Task: estimate the DFT (r2SCAN) result for interstitial C (Cᵢ) in TiHf₅C₅ (C2/m, no. 12).
Answer: binding energy of a single interstitial C atom 2.82 eV, V(host + one C atom) − V(host) 1.4 Å³ and difference in total cell magnetic moment (with minus without one interstitial C atom) 0.00 μ_B

Task: estimate the DFT (r2SCAN) result for Hf6BeBi2 (P-62m).
Answer: shear modulus G 67 GPa and tensile modulus 168 GPa

Task: estimate the RPBE result for InCuY(11-21) surface (P-62m, no. 189).
Answer: Ead of O using RPBE -2.18 eV, ΔE_ads(CO) at the RPBE level -1.28 eV and DFT-RPBE adsorption energy of atomic oxygen minus that of CO -0.90 eV

Q: What does DFT-PBEsol give for La2C (R-3m)?
A: The K0 is 37 GPa.